rev-vdW-DF2 predicts that Mo(CH2CHCH2)Cp(CO)2 adsorbed on Mo(321) precovered with 10.8 H per nm² (1.67 nm² cell) (remark: this method missed its lab check on clean surfaces; an adsorbate's ring lies on the surface, and has nearly left its metal; an adsorbed state may be short-lived) has a shift in adsorption energy vs. the clean surface (positive if weaker) of 2.63 eV. rev-vdW-DF2 gives CH3O adsorbed on Ru(0001) precovered with 1.9 chd per nm² (1.59 nm² cell, chd: 1,3-cyclohexadiene) (remark: this method missed its lab check on clean surfaces; the clean surface's cell may differ in width) a shift in adsorption energy vs. the clean surface (positive if weaker) of 0.17 eV.